Calculated properties

Calculations on Sc on Zn's site in MgZn3Se4 (P-43m) (an ordered alloy) with DD-RSH-CAM yield a distance from the Sc atom to its nearest neighbour, Se (charge +1) of 2.56 Å and a displacement of the Sc atom from the lattice site (charge +1) of 0.01 Å.